Computed values

With DFT-r2SCAN, we obtain for tetragonal In2AlP3 in I-4m2, #119 a rigidity modulus of 39 GPa and a Young's modulus of 100 GPa.
With DFT-r2SCAN, we obtain for UNi5 in F-43m a rigidity modulus of 80 GPa and a Young's modulus of 211 GPa.